Simulation summary

| Formula | Symmetry | Theory | Remark | Alloy formation enthalpy from the Pm-3m parent compounds AlF<sub>3</sub> and AlCl<sub>3</sub> [meV atom⁻¹] |
|---|---|---|---|---|
| Al<sub>2</sub>ClF<sub>5</sub> | I4/mmm | SevenNet-l3i5 (machine-learned potential) | doubtful: the cell and its end members may not have kept one structure | 84.45 |
| Al<sub>2</sub>Cl<sub>5</sub>F | I4/mmm | PBEsol | doubtful: the cell and its end members may not have kept one structure | 67.37 |